Within PBEsol, wurtzite-type Ga0.75Sc0.25N with yttrium substituted on 4.17% of the cation sites (stress-free, one quasi-random Ga34Sc12Y2N48 cell, single domain) (remark: not checked against measurements) is found to have an elastic constant C11 of 273 GPa, an elastic constant C12 of 135 GPa, an elastic constant C13 of 116 GPa, an elastic constant C33 of 232 GPa and an elastic constant C44 of 72 GPa. thermal Ru ALD (Ru(acac)2(CO)2 + HCOOH) on Ru(10-15) (doses: 10 Pa for 2 s then 100 Pa for 10 s, with 5 s purges, acac: acetylacetonate) was studied in a mean-field microkinetic model on r²SCAN+rVV10//rev-vdW-DF2 (worse than guessing on published processes) (remark: this model missed its lab check; every site acts as a step edge in the model; the precursor already loosens a ligand as it lands; the model has no sink for the precursor's carbon, so any that stays limits growth; no growth of Ru; that may be false, as this functional puts deposition too far uphill; not yet steady), where its net Ru growth per cycle (200 °C) equals 0.048 atoms/nm². AlHI(ads) → AlH(ads) + I(ads) on the Mo(110) surface was studied in harmonic transition-state theory on rev-vdW-DF2 (remark: this method missed its lab check on barriers; an adsorbate has partly split), where its log10 of the forward rate constant in s⁻¹ (200 °C) equals 12.1, its log10 of the forward rate constant in s⁻¹ (300 °C) equals 12.1 and its log10 of the forward rate constant in s⁻¹ (400 °C) equals 12.1. Within harmonic transition-state theory on optB88-vdW//rev-vdW-DF2, WOI4(ads) → WI4(ads) + O(ads) on the W(110) surface (remark: the same calculation in rev-vdW-DF2 missed its lab check on barriers; no saddle, as the path falls straight to the products; a reactant or product has no intact minimum; further bonds break past the saddle) is found to have a log10 of the backward rate constant in s⁻¹ (300 °C, per site at unit coverages) of 5.0. substitutional Cd on the Sn site in freestanding 1T-SnSe2 monolayer was studied in dielectric-dependent range-separated hybrid r²SCAN (remark: a charge is only barely stable; such values missed their lab check), where its transition level above valence band (+2/+1) equals 0.90 eV, its transition level below conduction band (+2/+1) equals 1.46 eV, its transition level relative to the vacuum level (+2/+1) equals -6.14 eV, its transition level above valence band (+1/0) equals 0.96 eV, its transition level below conduction band (+1/0) equals 1.40 eV and its transition level relative to the vacuum level (+1/0) equals -6.08 eV. wurtzite ZnO(0001), hydroxylated at 5.6 bridging OH per nm², with Cl substituted for 1.8 OH per nm² (1.08 nm² cell) was studied in r²SCAN+rVV10 (remark: a rebuilt layer, which a real surface needn't reach; the polar slab has an unscreened field), where its number of broken back bonds in the cell equals 2. Within r²SCAN-D4//ωB97X-D3(BJ), gaseous Pt(cod) (name: (1,5-cyclooctadiene)platinum) (remark: not checked against measurements) is found to have a vertical ionization energy of 7.47 eV, an adiabatic ionization energy of 5.85 eV, a vertical electron affinity of 0.73 eV, an adiabatic electron affinity of 0.79 eV and an anion vertical detachment energy of 0.79 eV. the polar Pca2₁ phase of Hf0.5Zr0.5O2 with 12.5 cat.% Lu and 12.5 cat.% Nb (stress-free, one quasi-random Hf12Zr12Lu4Nb4O64 cell) was studied in HSE06 (remark: not checked against measurements), where its mean optical permittivity equals 4.63.